First-principles data

1. rhombohedral Pt3Cu2 [R-3m, #166], at 16 GPa: MEAM (force field) (remark: without LO-TO splitting) top optical phonon 215 cm-1
2. tetragonal CaRu2GeAs [I4mm, #107]: PBEsol lowest optical phonon at the zone centre (negative if imaginary) 140.3 cm⁻¹
3. monoclinic ScBr2I [C2/m, #12], at 2 GPa: PET-OMat-S+D3(BJ) (machine-learned potential) volume 29 Å³/atom
4. tetragonal PdAgSn4 [P4/mmm, #123]: PBEsol volume 24 Å³/atom
5. orthorhombic ordered Ba0.5Sr0.5PdGaSn2 [Amm2, #38]: rMS-RPBEl (remark: doubtful: it includes the strain energy of another functional's geometry) energy of formation -0.7 eV/atom
6. MnNb2O6 [C2/m]: r²SCAN50 largest spin moment on one atom 4.674 μB
7. trigonal Nb2V2CN3 [P3m1, #156]: HSE06 density of states within about 0.2 eV of the Fermi level 0.335 states/eV per atom
8. rhombohedral BeHgZn3S5 [R3m, #160]: PBEsol volume 19 Å³/atom
9. tetragonal ordered Ti2Ni2InSb0.5P0.5 [I-4, #82]: PBEsol (remark: without LO-TO splitting) top optical phonon 318 cm-1
10. orthorhombic AgSn2Te3 [Immm, #71]: AM05 density of states within about 0.2 eV of the Fermi level 0.397 states/eV per atom
11. δ-GaSe [P63mc], +1% uniaxial strain along [11-20]: PBEsol+D3 energy relative to the unstrained cell 0.561 meV/atom, uniaxial stress, positive in tension 0.856 GPa
12. hexagonal SrPt2Cd3 [P6/mmm, #191]: SevenNet-l3i5 (machine-learned potential) lowest optical phonon at the zone centre (negative if imaginary) 26.29 cm⁻¹
13. InAlBAs3 [Cm]: HSE06 theoretical smallest direct gap 1.210 eV
14. rhombohedral ZrNb3C3 [R3m, #160], at 4.5 GPa: PBEsol (remark: without LO-TO splitting) top optical phonon 683 cm-1
15. orthorhombic ordered Sn0.5Ge0.25Si0.25 [Fmm2, #42]: r2SCAN lattice constant a 4.242 Å, lattice constant b 11.03 Å, lattice constant c 10.06 Å, density 4.772 g/cm³, mean distance to the nearest neighbour 2.548 Å, shortest distance from Si to its first shell of neighbours 2.474 Å
16. RuP4 [C2221]: DD-RSH-CAM theoretical smallest direct gap 1.731 eV; vs observed: RuP4 (r, CdP4 type, P21/c): band gap 0.38 eV (powder, 300 to 500 K, thermal gap, twice the resistivity activation energy, resistivity vs temperature)
17. B19 MoRh [Pmma, #51], +4.5% shear strain between [100] and [001]: r2SCAN density of states within about 0.2 eV of the Fermi level 0.718 states/eV per atom, mean Fermi velocity 5.151 10⁵ m/s, energy relative to the unstrained cell 9.832 meV/atom, shear stress 5.110 GPa
18. orthorhombic Pt5Ni [Amm2, #38]: AM05 density of states within about 0.4 eV of the Fermi level 1.674 states/eV per atom, spin polarisation near the Fermi level -19.97 %, largest spin moment on one atom 0.758 μB
19. ZrWCoSi2 [I-4m2]: BEEF-vdW net moment 0.3 μB/atom
20. In5As3Sb2 [Imm2]: WC energy of formation -0.1 eV/atom
21. monoclinic ordered Ge0.2Si0.8 [C2/m, #12]: PBEsol (remark: without LO-TO splitting) top optical phonon 496 cm-1
22. tetragonal KLiZnSe2 [I-4m2, #119]: GW (G0W0 from r²SCAN) theoretical band gap 3.4 eV
23. rhombohedral ordered ZnSn0.5Si0.5O3 [R3, #146]: PBEsol static permittivity 16
24. Sc3AlN4 [I4/mmm], at 2.5 GPa: r2SCAN lowest optical phonon at the zone centre (negative if imaginary) -56.36 cm⁻¹
25. rhombohedral TlIrS2 [R-3m, #166]: PET-OMAD-S (machine-learned potential) volume 20 Å³/atom
26. orthorhombic ordered In0.8Al0.2P0.8Sb0.2 [Imm2, #44]: PBEsol energy of formation -0.2 eV/atom
27. M'-yttrium tantalate [P2/c, #13], -1% biaxial strain in the (010) plane: r2SCAN static permittivity 15
28. rhombohedral Cs2Na2CdP2 [R-3m, #166]: optB88-vdW volume 36 Å³/atom
29. In4AlSb5 [I-4m2]: MACE-MPA-0+D3(BJ) (machine-learned potential) lowest optical phonon at the zone centre (negative if imaginary) 36.48 cm⁻¹
30. Zn5S2Te3 [I-4m2]: Stillinger-Weber (force field) elastic constant C44 22.86 GPa, Poisson's ratio (Hill average) 0.352, longitudinal speed of sound in a polycrystal 4.636 km/s, transverse speed of sound in a polycrystal 2.218 km/s, elastic Debye temperature 254.5 K
31. trigonal GeSi10C [P3m1, #156]: PBEsol elastic constant C44 55.73 GPa, Poisson's ratio (Hill average) 0.251, Vickers hardness (empirical estimate) 8.675 GPa, longitudinal speed of sound in a polycrystal 7.974 km/s, transverse speed of sound in a polycrystal 4.598 km/s, elastic Debye temperature 573.5 K
32. monoclinic Pb3WO6 [C2/m, #12]: PBEsol transverse speed of sound in a polycrystal 1.504 km/s, elastic Debye temperature 204.0 K